monolayer GaTe on NiAl(110) by r2SCAN+rVV10 with HSE06 band edges (remark: this method failed a lab check: a barrier's change between two contacts, against spectra) -> Schottky barrier height for electrons 0.473 eV, Schottky barrier height for holes 1.65 eV
Zn(0001)/δ-MoN-structured MoN(0001) stack by r2SCAN+rVV10 -> reversible work per unit area to separate the interface into two free surfaces 2.07 J m⁻², contact angle 0 deg, interfacial distance 1.35 Å
CaAl₂/ZnO(0001) stack by r2SCAN with HSE06 band edges (remark: this method failed its lab check) -> Schottky barrier height for electrons -0.14 eV, Schottky barrier height for holes 2.64 eV
W₀.₇₅Mo₀.₂₅Te₂/GaSe vdW heterojunction by HSE06 with r2SCAN's spin-orbit shift -> theoretical energy gap of GaSe 2.983 eV, theoretical energy gap of W0.75Mo0.25Te2 1.223 eV
Hf₃Si₂/Si(100) stack by DFT-r2SCAN -> interfacial energy 1.18 J m⁻²
Pm-3m PdCu₃(100) on a P2₁/c TaON(100) substrate by r2SCAN+rVV10 with HSE06 band edges (remark: this method failed a lab check: a barrier's change between two metals on one substrate) -> Schottky barrier height for electrons 0.35 eV, Schottky barrier height for holes 2.73 eV
HfSi₂/Si(100) stack, with segregated Te by DFT-r2SCAN -> interfacial energy 1.11 J m⁻²
amorphous Si₀.₇Zr₀.₃O₁.₄₅N₀.₃₆/InP interface by DFT-r2SCAN (remark: a learned potential made the glass; this method failed its lab check) -> ρ (insulator) 3.084 g cm⁻³, ion-clamped dielectric constant of the insulator 2.975
Fm-3m BaTe(100)/R-3c LaAlO₃(01-12) by r2SCAN+rVV10 -> closest atomic contact across the interface 2.62 Å
crystalline Al3Re on amorphous ZrO2 by DFT-r2SCAN (remark: a learned potential made the glass; this method failed its lab check) -> EWF 3.790 eV
F-43m GaN(110) on I41/amd HfSiO4(101) by r2SCAN+rVV10 -> work per unit area to separate the interface into two free surfaces 1.64 J m⁻², closest atomic contact across the interface 2.19 Å, dipole potential step across the interface 1.56 eV
I4₁/amd ZrSiO₄(100)/F-43m AlSb(110) by r2SCAN+rVV10 -> work per unit area to separate the interface into two free surfaces 1.24 J m⁻², closest atomic contact across the interface 1.82 Å, dipole potential step across the interface -0.65 eV
I4/mmm SnF₄(001)/Pm-3m SrTiO₃(100) by r2SCAN+rVV10 -> work per unit area to separate the interface into two free surfaces 0.63 J m⁻², closest atomic contact across the interface 2.50 Å
P63/mmc NiAs(10-10) on P2/c InNbO4(010) by r2SCAN+rVV10 with HSE06 band edges (remark: this method failed a lab check: a barrier's change between two metals on one substrate) -> Schottky barrier height for electrons 1.76 eV, Schottky barrier height for holes 3.11 eV
Re₃B/c-BN(001) stack by r2SCAN with HSE06 band edges (remark: this method failed its lab check) -> Schottky barrier height for electrons 3.23 eV, Schottky barrier height for holes 2.55 eV
P-4m2 InGaP₂(112) [zincblende (110)]/P-4m2 AlGaAs₂(112) [zincblende (110)], lattice match 2 by r2SCAN+rVV10 -> reversible work per unit area to separate the interface into two free surfaces 1.87 J m⁻², minimum atom–atom separation across the interface 2.36 Å, potential energy step across the interfacial dipole layer -0.03 eV
MgAu/GaN(000-1) stack by DFT-r2SCAN -> interfacial energy 1.21 J m⁻²
I4/mcm TiSb₂(110)/P6₃mc InN(11-20) by r2SCAN+rVV10 -> closest atomic contact across the interface 1.79 Å, dipole potential step across the interface 0.48 eV
P6₃/mmc Ti(0001) on a R-3 MgPSe₃(0001) substrate by r2SCAN+rVV10 with HSE06 band edges (remark: this method failed a lab check: a barrier's change between two metals on one substrate) -> Schottky barrier height for electrons 2.05 eV, Schottky barrier height for holes 0.96 eV
HfRh on Ge(110) by r2SCAN with HSE06 band edges (remark: this method failed its lab check) -> Schottky barrier height for electrons 0.52 eV, Schottky barrier height for holes 0.13 eV
P-62m Pd₂Si(0001)/Pa-3 SrN₂O₆(111) by r2SCAN+rVV10 -> closest atomic contact across the interface 2.31 Å, dipole potential step across the interface -0.12 eV
P4/nmm BiOBr(001) on R-3m SrCN2(11-20) by r2SCAN+rVV10 -> work per unit area to separate the interface into two free surfaces 0.25 J m⁻², closest atomic contact across the interface 3.22 Å, dipole potential step across the interface 0.23 eV
P6₃mc AlN(11-20)/P6₃/mmc Ti(10-10), which rearranged by r2SCAN+rVV10 (remark: this method missed its lab check) -> bulk static dielectric constant of the film material along the film normal 7.74, clamped-ion bulk permittivity of the film material in the film thickness direction 4.19
R-3m RbDyO₂(10-11)/P4mm BaTiO₃(110) by r2SCAN+rVV10 -> work per unit area to separate the interface into two free surfaces 1.14 J m⁻², closest atomic contact across the interface 1.87 Å, dipole potential step across the interface -3.29 eV
P-1 Ca₂V₂O₇(001)/P6₃22 BaAl₂O₄(0001) by r2SCAN+rVV10 -> work per unit area to separate the interface into two free surfaces 1.59 J m⁻², closest atomic contact across the interface 1.81 Å, dipole potential step across the interface -0.21 eV
Zr2Si on Si(111), with segregated Pt by r2SCAN with HSE06 band edges (remark: this method failed its lab check) -> Schottky barrier height for electrons 0.54 eV, Schottky barrier height for holes 0.58 eV
P6/mmm AlB2(0001) on R-3m CuInO2(01-12) by r2SCAN+rVV10 with HSE06 band edges (remark: this method failed a lab check: a barrier's change between two metals on one substrate) -> Schottky barrier height for electrons 0.28 eV, Schottky barrier height for holes 1.40 eV
R-3m Sr₂NI(0001)/P-31m CaSb₂O₆(10-11) heterostructure by r2SCAN+rVV10 with HSE06 band edges -> VBO (Sr₂NI − CaSb₂O₆) 2.39 eV, CBO (Sr₂NI − CaSb₂O₆) 0.39 eV
Sb(0001)/tungsten carbide-structured MoC(10−10) stack by r2SCAN+rVV10 -> reversible work per unit area to separate the interface into two free surfaces 1.06 J m⁻², metal–substrate work of adhesion Wa (not exceeding 2σ_metal) 0.60 J m⁻², contact angle 0 deg, interfacial distance 1.98 Å
W₂B/F-terminated diamond(110) stack by DFT-r2SCAN -> interfacial energy -2.03 J m⁻²
Ca₀.₅Pb₀.₅Hf₀.₅Ti₀.₅O₃/BaTi₀.₇₅Zr₀.₂₅O₃ interface, coherently strained to (001)-oriented Ca₀.₅Pb₀.₅Hf₀.₅Ti₀.₅O₃ by a dielectric-dependent hybrid + spin-orbit coupling -> VBO (Ca0.5Pb0.5Hf0.5Ti0.5O3 − BaTi0.75Zr0.25O3) 1.133 eV, theoretical energy gap of Ca₀.₅Pb₀.₅Hf₀.₅Ti₀.₅O₃ 3.176 eV, theoretical energy gap of BaTi0.75Zr0.25O3 3.473 eV
Nb₃Au₂/O-terminated diamond(100) stack by r2SCAN with HSE06 band edges (remark: this method failed its lab check) -> Schottky barrier height for electrons 3.18 eV, Schottky barrier height for holes 2.12 eV